Simulation summary

crystal; space group; method; result; measured
Ba₂Ca₂Zn₃As₃F₅; R-3m; DFT (r2SCAN); "calculated density 4.89 g/cm3; ΔE vs. competing phases 73 meV/atom; cohesive energy of the solid 4.18 eV atom⁻¹"; -
Ga₃AlP₄; P-43m; DFT (r2SCAN); "calculated density 3.67 g/cm3; ΔE vs. competing phases 3 meV/atom; cohesive energy of the solid 3.78 eV atom⁻¹"; -
PbGa₂Te₄; I422; r2SCAN+rVV10; "calculated density 6.44 g/cm3; ΔE vs. competing phases 38 meV/atom; cohesive energy of the solid 3.12 eV atom⁻¹"; -
Cs3RbPb2Ge2; C2; r2SCAN+rVV10; "calculated density 5.05 g/cm3; ΔE vs. competing phases 28 meV/atom; cohesive energy of the solid 2.52 eV atom⁻¹"; -
Sc₂TaC₂; P-3m1; r2SCAN+D4; "calculated density 6.84 g/cm3; N(EF) 0.288 per eV per atom"; -
BiInN₂; Pnma; r2SCAN+rVV10; "calculated density 8.59 g/cm3; ΔE vs. competing phases 303 meV/atom; cohesive energy of the solid 3.48 eV atom⁻¹"; -
HfSBr; R3m; r2SCAN+rVV10; "calculated density 6.93 g/cm3; ΔE vs. competing phases 156 meV/atom; cohesive energy of the solid 5.28 eV atom⁻¹; N(EF) 0.48 per eV per atom"; -
dimorphite (tetraarsenic trisulfide); -; r2SCAN+rVV10; "calculated density 3.57 g/cm3; ΔE vs. competing phases 21 meV/atom; cohesive energy of the solid 3.19 eV atom⁻¹"; density = 3.51 g/cm³ (dimorphite I)
CaCu₃V₄O₁₂; R-3; r2SCAN+U; "calculated density 5.37 g/cm3; ΔE vs. competing phases 17 meV/atom; N(EF) 0.06 per eV per atom"; -
Hg₃Zn₃Se₂S₄; P-4m2; r2SCAN+rVV10; "calculated density 6.44 g/cm3; ΔE vs. competing phases 66 meV/atom; cohesive energy of the solid 2.63 eV atom⁻¹"; -
MgTa4O11; C2; DFT (r2SCAN); "calculated density 8.18 g/cm3; ΔE vs. competing phases 20 meV/atom; cohesive energy of the solid 7.15 eV atom⁻¹"; -
BaPbFeNbO6; Pmn21; DFT (r2SCAN); "calculated density 7.38 g/cm3; ΔE vs. competing phases 28 meV/atom; cohesive energy of the solid 5.70 eV atom⁻¹"; -
Rb₃Ge₂Br₇; P2₁/c; r2SCAN+rVV10; "calculated density 3.95 g/cm3; ΔE vs. competing phases -5 meV/atom; cohesive energy of the solid 3.08 eV atom⁻¹"; -
Sc5Bi4Te; I4/m; r2SCAN+rVV10; "calculated density 7.46 g/cm3; ΔE vs. competing phases 8 meV/atom; cohesive energy of the solid 4.34 eV atom⁻¹; N(EF) 0.29 per eV per atom"; -
Po₂Te₃; R-3m; r2SCAN+rVV10; "calculated density 7.90 g/cm3; ΔE vs. competing phases 58 meV/atom; cohesive energy of the solid 2.44 eV atom⁻¹; N(EF) 0.58 per eV per atom"; -
GdFeNi2; Cm; DFT (r2SCAN); "calculated density 9.21 g/cm3; ΔE vs. competing phases 17 meV/atom; cohesive energy of the solid 4.73 eV atom⁻¹; N(EF) 0.70 per eV per atom"; -